Calculated properties

| Compound | Space group | Method | Remark | Result |
|---|---|---|---|---|
| Ti₅Pd₄Cu | Pmmm, No. 47 | r2SCAN | metallic, and in good metals electrons carry most of the heat | bulk-to-shear modulus ratio 2.63; longitudinal sound velocity 5.45 km/s; transverse speed of sound 2.74 km/s; mean sound speed 3.07 km/s; Debye temperature θD 369 K; theoretical minimum κL 0.99 W/mK |
| FeCo₂ | P3̄m1, No. 164 | r2SCAN | - | (ρλ)_max (worst transport axis) 7.18 ×10⁻¹⁶ Ω m²; current spin polarization 61 % |
| ScHfTe₄ | P2/m, No. 10 | r²SCAN+rVV10 | - | ε′(633 nm) 5.0; imaginary part of the dielectric function at 633 nm 14 |
| Sc₄NiAg₃ | P4/mmm, No. 123 | r2SCAN | - | ωp 5.26 eV; square root of the mean-square Fermi velocity 5.27 ×10⁵ m/s; λ × ρ0 9.75 ×10⁻¹⁶ Ω m² |
| K₃Y₃USe₈ | R3̄m, No. 166 | r²SCAN+rVV10 | - | VB1–VB2 splitting in the spin channel of the VBM 0.01 eV |
| LiCaPuF₈ | C2, No. 5 | r²SCAN+U | - | mean Bader charge on lithium atoms 0.93 e; mean Bader charge on calcium atoms 1.71 e; mean Bader charge on plutonium atoms 3.02 e; mean Bader charge on fluorine atoms -0.71 e |
| CsNa₂BSe₃ | Pmmn, No. 59 | r²SCAN+rVV10 | - | mean Bader charge on cesium atoms 0.80 e; mean Bader charge on sodium atoms 0.85 e; mean Bader charge on boron atoms 0.96 e; mean Bader charge on selenium atoms -1.15 e |
| RaSrBr₄ | R3̄m, No. 166 | HSE06 | - | computed lowest direct bandgap 5.64 eV; computed fundamental gap including spin–orbit effects 5.28 eV; computed Eg^dir (with SOC) 5.45 eV |